Computed values

strained cells' stresses (r2SCAN+rVV10) run on rutile germanium dioxide finished: longitudinal modulus C_L as entered in AMSET = 459 GPa
strained cells' stresses (r2SCAN+U) run on BaCu2O2 [I41/amd] finished: longitudinal modulus C_L as entered in AMSET = 107 GPa
strained cells' stresses (r2SCAN) run on AcAs [Fm-3m], temperature: 300, bands: hse06, carriers: holes, doping: 19 finished: longitudinal modulus C_L as entered in AMSET = 118 GPa
strained cells' stresses (r2SCAN) run on LiCuIn2Se4 [I-4] finished: longitudinal modulus C_L as entered in AMSET = 71 GPa
strained cells' stresses (r2SCAN) run on Zn2SiS4 [I-42m] finished: longitudinal modulus C_L as entered in AMSET = 89 GPa
strained cells' stresses (r2SCAN) run on Li2SnSe3 [Cc] finished: longitudinal modulus C_L as entered in AMSET = 45 GPa
strained cells' stresses (r2SCAN+rVV10) run on tetragonal silver indium sulfide finished: longitudinal modulus C_L as entered in AMSET = 81 GPa
r2SCAN run on RbAgO2 [Cmcm], temperature: 300, carriers: electrons, doping: 19 finished: longitudinal modulus C_L as entered in AMSET = 49 GPa
strained cells' stresses (r2SCAN) run on Ba3BiN [P63/mmc], temperature: 600, bands: hse06, carriers: holes, doping: 19 finished: longitudinal modulus C_L as entered in AMSET = 46 GPa
strained cells' stresses (r2SCAN+rVV10) run on InSb3Se6 [P21/m] finished: longitudinal modulus C_L as entered in AMSET = 50 GPa
strained cells' stresses (r2SCAN) run on ordered Mg0.5Cd0.5SiAs2 [I-4] finished: longitudinal modulus C_L as entered in AMSET = 112 GPa
strained cells' stresses (r2SCAN+rVV10) run on ordered Cd0.6Zn0.4Te0.2Se0.8 [Imm2] finished: longitudinal modulus C_L as entered in AMSET = 80 GPa
strained cells' stresses (r2SCAN+rVV10) run on Ag2InGaTe4 [I-4] finished: longitudinal modulus C_L as entered in AMSET = 67 GPa
strained cells' stresses (r2SCAN+rVV10) run on ordered CdSn0.5Ge0.5P2 [I-4] finished: longitudinal modulus C_L as entered in AMSET = 118 GPa
strained cells' stresses (r2SCAN) run on ordered Ga0.5Al0.5As0.5P0.5 [R3m] finished: longitudinal modulus C_L as entered in AMSET = 147 GPa
strained cells' stresses (r2SCAN) run on ordered MgGe0.5Si0.5N2 [Pmn21] finished: longitudinal modulus C_L as entered in AMSET = 301 GPa